Simulation summary

According to LDA, a sheet of NbS2H (space group R3m) (4 layers) has a computed minimum direct band gap of 1.969 eV.

According to HISS, the (110) surface of Hf5Fe4Cu (space group P4/mmm) (8.7 Å film) has a computed energy gap of 0.00 eV.

According to HISS, the (100) facet of tetragonal N3 V4 (space group I4/mmm, no. 139) (8.1 Å film) (remark: doubtful: it includes the strain energy of another functional's geometry) has a specific surface energy of 1.51 J m⁻².

At the HSE06 level, a tin dopant on a hafnium site in trigonal Ba3 Hf2 O9 Sc1 (space group P3̄m1, no. 164) (1 in 4) shows a DOS within ~0.4 eV of EF of 0.496 states/eV per atom.